Simulation summary

MS0 predicts that a 2D sheet of Hf1 S4 Zr1 has an ionization potential of 6.80 eV.
HSE predicts that the (11-20) surface of SrAl (R-3m) (4.5 Å film) (remark: doubtful: it includes the strain energy of another functional's geometry) has a surface energy γ of 0.67 J/m².
DD-RSH-CAM gives a B substitutional on N (site 2 of 2) in orthorhombic Ag1 C4 N3 (Ima2, no. 46) (5.56% B-doped) a calculated E_gap (HOMO-LUMO) of 3.386 eV.
r²SCAN-L predicts that trigonal Al2 Nb1 O9 Sr3 (P-3m1, no. 164) has an electronic density of states near the Fermi level (within about 0.4 eV) of 0.354 states/eV per atom.
r²SCAN predicts that a (110)-oriented surface of orthorhombic Ag1 Cu5 (Amm2, no. 38) (t_film = 4.4 Å) has a vacuum work function of 4.26 eV.
GGA-PBEsol predicts that Zn4SnPbTe8 (Amm2) has a V/N of 30.8 Å^3/atom.
HSE gives neutral interstitial B in hexagonal C3 Mo2 W1 (P-62m, no. 189) (relative to the pure elements, supercell of 36 atoms) (remark: doubtful: it includes the strain energy of another functional's geometry) a formation enthalpy of 0.32 eV.
TM gives orthorhombic Cu1 Fr1 O2 (Cmcm, no. 63) (remark: doubtful: it includes the strain energy of another functional's geometry) a formation energy from the elements of -0.98 eV per atom.